DFT results

amorphous multicomponent oxide with In, Ga and Zn cations in a mole ratio of 3:2:1, In atom (bonded to 5 O; 2.87 Å from the defect) at interstitial H (charge +1; as a hydroxyl; nearest metals In at 2.5 Å, In at 2.7 Å, In at 2.7 Å, In at 2.9 Å and Ga at 2.9 Å) | DFT (r2SCAN) (remark: not checked against measurements; a learned potential made the glass; without the cell's charged background, about 0.2 eV higher per unit of positive charge; with the core hole its sign may differ) | initial-state In 1s binding-energy shift (relative to its element's mean in the defect-free film): 0.31 eV | initial-state In 1s binding-energy shift (relative to the same atom without the defect): 0.14 eV
aqueous [Ca(C3H2O4)(H2O)7], square antiprismatic, singlet, ligand bound by 1 carboxyl O; ligand, in any protonation state: malonate | ωB97M-V/SMD//B3LYP-D4 with no outer waters | Wiberg bond order from Ca to the ligand's carboxyl O: 0.07 | lowest Wiberg bond order from Ca to water: 0.05 | highest Wiberg bond order from Ca to water: 0.06
SiH(NMe2)3 adsorbed on amorphous SiO2 with 4.1 Si-CH3 per nm², coverage 0.69 per nm², intact | r2SCAN+rVV10 in VASP (remark: not checked against measurements; one small patch, and a learned potential made the glass) | adsorption energy (negative if bound): -0.68 eV
fluorinated silica glass (SiOF) at 7 at.% F (simulated as Si36F8O68), reaction Si-F + NH3 → Si-NH2 + HF of one molecule with one Si-F bond, at the bond with the lowest transition state found | r2SCAN+rVV10 (remark: barely checked against measurements; the glass is a bond-switching model; probably about 0.2 eV too low, to judge by coupled cluster on molecules) | activation barrier (from the molecule's lowest state beside the bond): 0.68 eV
the gas-phase reaction SiBrCl3 → SiCl3 + Br | optB88-vdW//PBE0-D3(BJ) | reaction enthalpy at 298 K: 357.9 kJ/mol
non-crystalline In-Ga oxide of metal composition In:Ga = 1:5, O atom (bonded to 3 Ga at 1.85 to 1.89 Å), defect-free, quenched sample 1 | r2SCAN with semicore states (remark: such values missed their lab check; a learned potential made the glass) | quadrupole coupling C_Q of ¹⁷O: 5.79 MHz
silicon-doped ZrO2, monoclinic P21/c polymorph, 6.25% cation-site doping, clamped to the polar phase's (001) plane at +1% biaxial strain, in its own lowest orientation, one quasi-random Zr30Si2O64 cell | DFT (LDA) (remark: not checked against measurements) | shortest edge of the pseudocubic cell: 5.054 Å | middle edge of the pseudocubic cell: 5.144 Å | longest edge of the pseudocubic cell: 5.289 Å
CH3CHCHC/RhAl(110) with mixed Al/Rh termination | rev-vdW-DF2 (remark: this method missed its lab check) | formation energy (against CH4(g) and H2(g)): 4.22 eV
BN (space group F-43m, cubic), Mg_i, charge +2, no free-carrier scattering | r2SCAN + T-matrix and Boltzmann transport (remark: this method missed its lab check on dopants that give free carriers; the defect's scattering is probably a little low) | threshold defect concentration (lowering the lattice thermal conductivity at 300 K by 10%): 2.7e+18 cm⁻³ | threshold defect concentration (lowering the lattice thermal conductivity at 300 K by 50%): 4.3e+19 cm⁻³
wz-CoO(0001) with 5.7 bridging OH nm⁻², as a model of the native oxide on cobalt, reaction [C2H3O2]* + MoCl5 → Cl* + [C2H3O2]MoCl4* at a full inhibitor layer of acetic acid (bound by AcOH + OH* → C2H3O2* + H2O; 5.7 per nm²), 1.40 nm² cell | HSE06-D3(BJ)//r2SCAN+rVV10 (remark: not checked against measurements; from a constrained structure, not a true saddle; its electronic state is in doubt; the adsorbed precursor is ionized, so this holds only at about one per cell) | activation barrier (from the adsorbed state): 0.85 eV
gaseous Ti(NEtMe)2⁺, doublet, rearranged, cation of: bis(ethylmethylamido)titanium | ωB97X-D3(BJ) | zero-point energy: 6.038 eV
As in place of one Si atom 0.6 Å below the Si-terminated hexagonal MoSi2(10-11) surface | rev-vdW-DF2 (remark: this method missed its lab check on pure metals) | substitution energy (As taken from gaseous AsH3 minus 3/2 H2, Si returned to solid Si): -1.21 eV | segregation energy (from the like site 4.5 Å deep, negative if this site is favored): -1.26 eV
bare Cu(111) slab, H2 adsorbed on a full inhibitor layer of pivalic acid (bound by tBuCOOH → C5H9O2* + ½ H2; 3.4 per nm²), 1.48 nm² cell | optB88-vdW//r2SCAN+rVV10 (remark: r2SCAN+rVV10 missed its lab check on layers' densities and losses) | molecular adsorption energy (negative if bound): -0.13 eV
the reaction CH3N(C)CH2CH2N(CH3)CH3* → CH3N(C)CH2CH2N(CH2)CH3* + H* on Al/Ni-terminated NiAl(110) | r2SCAN+rVV10//rev-vdW-DF2 (remark: not checked against measurements) | reaction energy (each species adsorbed separately): 0.40 eV
non-crystalline InGaZnO4, O atom (bonded to 2 Ga and 1 Zn; 2.62 Å from the defect) at an O vacancy holding two H (charge +2; as one H on metal and a hydroxyl; the missing O was bonded to 1 In and 2 Ga; nearest metals Ga at 1.9 Å, Ga at 2.1 Å, In at 2.3 Å, Zn at 2.9 Å and Zn at 3.1 Å) | HSE06 on r2SCAN geometries (remark: such values missed their lab check; a learned potential made the glass; includes a lasting rearrangement of the glass) | quadrupole coupling C_Q of ¹⁷O: 4.85 MHz
SiHN(CH3)2 adsorbed on the Si-terminated Mo3Si(110) surface | RPBE//rev-vdW-DF2 (remark: the same calculation in rev-vdW-DF2 missed its lab check; some starts fell apart, so it may be short-lived) | formation energy (against CH4(g), NH3(g), SiH4(g) and H2(g)): 1.63 eV
gaseous ScF⁺, doublet, cation of: scandium monofluoride | ωB97X-D3(BJ) | zero-point energy: 0.047 eV | harmonic wavenumber: 758 cm-1
antipolar orthorhombic (Pbca) HfO2, clamped to the polar phase's (001) plane at +3% biaxial strain, in its own lowest orientation | r2SCAN+rVV10 (remark: not checked against measurements) | energy relative to the polar Pca21 film: -30.4 meV per formula unit
RhF6 (solid), molecular crystal, space group Pnma, 4 formula units per primitive cell, hypothetical packing copied from the Ir analogue | r2SCAN+rVV10//rev-vdW-DF2 (remark: the same calculation in rev-vdW-DF2 missed its lab check on differences between like compounds) | static sublimation energy (no vibrations): 55.1 kJ/mol | sublimation enthalpy at 298 K: 50.1 kJ/mol
Ge-Ge bond cleavage in Ge(GeH3)F2-GeH3 (a cluster model of germanium) by OH⁻ in aqueous solution, 3 further explicit waters, etchant at 1 mol/L, associative path | ωB97M-V/SMD//B3LYP-D4 (remark: this method missed its lab check; no saddle was found, so a constrained structure stands in for it) | Gibbs energy of the second transition state relative to the separated reactants (Ge-Ge breaks, 25 °C): 53.0 kJ/mol
zinc blende Si0.5Ge0.5, C_i, an ordered alloy, charge +1, spin 1/2, about C2v symmetry, nucleus: Si with 4 Ge at 2.38 to 2.40 Å, 5.39 Å from the atom with the most spin, mean of 4 alike | DD-PBE0 on HSE06 geometries (remark: sensitive to the k-mesh; rough, as it's sensitive to the k-mesh; the isotropic part lacks core polarization) | isotropic ²⁹Si hyperfine coupling a: -7.14 MHz | axial ²⁹Si hyperfine coupling b (A∥ = a + 2b): -1.60 MHz
AlCu3 (space group Pmmn, orthorhombic), V_Al, with the a axis shorter than b | DFT (r2SCAN) (remark: not checked against measurements; its lowest form is Cu vacancy plus Cu on Al's site) | migration volume (along a): 2.8 Å³ | Vineyard attempt frequency (along a): 5.1 THz | magnitude of the saddle's imaginary frequency (along a): 2.5 THz
B- and P-doped silica glass with B:P:Si = 3:2:14 (simulated as Si28B6P4O75), reaction P-O + H2O → P-OH + H-O of one molecule with one P-O bond, at one 1.57 Å bond picked for a low transition state, with the attacked P bonded to 4 O, and the leaving O to 1 P and 1 Si at an angle of 128° to the bond | transition-state theory on r2SCAN+rVV10 (remark: not checked against measurements; the glass is a bond-switching model; may be several orders of magnitude too high; the highest of 2 saddles; the H passes by way of another atom; a higher saddle may lie on the way; no tunnelling or back reaction) | log10 of the rate constant in s⁻¹ (once the molecule is beside the bond, 25 °C): -8.8 | log10 of the rate per bond in s⁻¹ (in equilibrium with the gas at 1 bar, 25 °C): -8.9
amorphous multicomponent oxide with In, Ga and Zn cations in a mole ratio of 4:2:3, O atom (bonded to 3 In and 1 Zn; 3.43 Å from the defect) at an O vacancy holding one H (charge +1; as H on metal; the missing O was bonded to 2 In and 1 Zn; nearest metals In at 2.0 Å, Zn at 2.1 Å, In at 2.1 Å, Ga at 3.5 Å and In at 3.5 Å) | LAK on r2SCAN geometries (remark: such values missed their lab check; a learned potential made the glass) | quadrupole coupling C_Q of ¹⁷O: 2.11 MHz
P(CH3)2 adsorbed on the Al-terminated θ-CuAl2(001) surface | rev-vdW-DF2 | shortest bond from adsorbate P to surface Al: 2.41 Å | C-H bond length within the adsorbate: 1.10 Å | C-P bond length within the adsorbate: 1.85 Å
thermal atomic layer deposition of rhodium on Rh(111) with Rh(EtCp)(chd) as the precursor and N2H4 as the co-reactant, doses: 10 Pa for 2 s then 100 Pa for 10 s, with 5 s purges, chd: 1,3-cyclohexadiene | a mean-field microkinetic model on rev-vdW-DF2 (worse than guessing on published processes) (remark: this model missed its lab check; the model has no sink for the precursor's carbon, so any that stays limits growth; no growth of Rh, with solid C favoured; that may be false, as this functional puts deposition too far uphill; not yet steady) | net Rh growth per cycle (300 °C): 0.0062 atoms/nm²
polar orthorhombic (Pca21) HfO2 with Y on 6.25% of the cation sites and Nb on 6.25% of the cation sites, stress-free, one quasi-random Hf28Y2Nb2O64 cell | r2SCAN+rVV10 | effective coordination number of Y: 6.8 | mean bond length of Y: 2.256 Å | effective coordination number of Hf: 6.7 | mean bond length of Hf: 2.131 Å | effective coordination number of Nb: 6.5 | mean bond length of Nb: 2.045 Å
a-Si3N4 slab terminated by NH2 (4.3 nm⁻²) and NH (4.3 nm⁻²), reaction [C4H10N]H* + Ru(EtCp)2 → [C4H10N]Ru(EtCp)* + EtCpH (Ru(EtCp)2 = bis(ethylcyclopentadienyl)ruthenium) at a full inhibitor layer of butylamine (bound by BuNH2 → C4H11N*; 1.7 per nm²), less one molecule per cell,, 1.16 nm² cell, gas at 10 Pa | transition-state theory on ωB97M-V//r2SCAN+rVV10 (remark: not checked against measurements; from a constrained structure, not a true saddle; its edge-sharing tetrahedra may be unusually reactive; one patch of a glass that a learned potential made; the slab has a lower form; with estimated vibrations) | log10 of the rate constant of the reaction from the adsorbed state in s⁻¹ (250 °C): -35.9
bare bixbyite In2O3(111) surface, ligand transfer O* + BF3 → O-BF2* + F*, which hands F to a top In atom (originally bonded to 5 O), 1.78 nm² cell | ωB97M-V//r2SCAN+rVV10 (remark: not checked against measurements; the ligand ends on another atom) | activation barrier (from the adsorbed state): 0.49 eV | transition-state energy (relative to the separated reactants): -1.51 eV | reverse barrier: 0.22 eV
Si(110) with H termination away from the reaction site, reaction InCl3(g) → InCl2* + Cl* (dissociative adsorption) at two bonded surface atoms (bare Si and bare Si), 1.25 nm² cell | rev-vdW-DF2//r2SCAN+rVV10 (remark: not checked against measurements) | reaction energy (from the separated reactants to the product): -2.88 eV
wurtzite GaN, Mg_Ga-V_N complex, in its lowest form at each charge | hybrid DFT (HSE06) (remark: not checked against measurements) | change in formation energy at a hydrostatic volume change of -1.5% (charge 0): 4 meV | change in formation energy at a hydrostatic volume change of +1.5% (charge 0): -17 meV | change in formation energy at -2% biaxial strain in the (001) plane (charge 0): -55 meV | change in formation energy at +2% biaxial strain in the (001) plane (charge 0): -78 meV | change in formation energy at -1% strain under uniaxial stress along [100] in the most favourable orientation (charge 0): -3 meV | change in formation energy at +1% strain under uniaxial stress along [100] in the most favourable orientation (charge 0): -9 meV
interstitial B at the Σ7 (321)[-111] symmetric tilt grain boundary in CsCl-type RuAl, 1.0 solute atoms per nm² | r2SCAN + Landauer transport (remark: this method missed its lab check on pure metals' clean boundaries; may not be converged) | specific resistance added to the clean boundary's: 0.020 fΩ m² | specific resistance: 1.14 fΩ m² | mean electron reflection probability: 60.9 % | Landauer conductance per area: 0.5346 ×10¹⁵ S/m²